Simulation summary

Crystal  Method  Remark  Result
single Ru adatom at an A step (with a square microfacet), with Co in every third site of its edge, of Ru(0001)  r2SCAN+rVV10  this method missed its lab check on barriers; the program warned about an electronic state; functionals disagree on its spin; the added element's arrangement is assumed  ledge diffusion barrier, hopping at the foot of the step 1.161 eV
isolated Sb adatom at the A step of stepped Hf(0001) (square microfacet)  RPBE  the same calculation in r2SCAN+rVV10 missed its lab check on barriers; the slab's magnetism may be an artefact  ledge diffusion barrier, hopping at the foot of the step 0.309 eV; downhill hopping barrier across the step, from the upper edge 0.741 eV; downhill exchange barrier at the step, from the upper edge 0.442 eV
a single Al adatom at a close-packed step of Ta(110)  r2SCAN+rVV10  this method missed its lab check on barriers; the slab's magnetism may be an artefact  ledge diffusion barrier, hopping at the foot of the step 0.397 eV
Ta monomer at a close-packed step on Al(100)  RPBE  the same calculation in r2SCAN+rVV10 missed its lab check on barriers; the adatom is metastable, as it's lower once it enters or rearranges the surface; it may sink or react before it hops  ledge diffusion barrier, hopping at the foot of the step 0.271 eV; downhill hopping barrier across the step, from the upper edge 1.850 eV; downhill exchange barrier at the step, from the upper edge 0.011 eV